First-principles data

Within TASK on r²SCAN geometries, InAs (F-43m) with Zr on 3.12% of the In sites (5.6×10²⁰ cm⁻³) (periodic array of neutral dopants, at the undoped r2SCAN+rVV10 lattice, site symmetry 222, no spin-orbit coupling) (remark: not checked against measurements; another form is close in energy, and other methods may prefer it; dopant states pin the Fermi level, so the carrier count is an estimate) is found to have an average energy of the third-lowest majority-spin Zr-d-derived state in the conduction band, referenced to the valence band maximum of 2.64 eV, a bottom of the third-lowest majority-spin Zr d level in the conduction band (above the valence band edge) of 2.53 eV, a top of the third-lowest majority-spin Zr d level in the conduction band (above the valence band edge) of 2.86 eV, a filling of the third-lowest conduction-band Zr d level (majority spin) of 0.0 % and a share on Zr of the third-lowest majority-spin Zr d level in the conduction band of 32 %.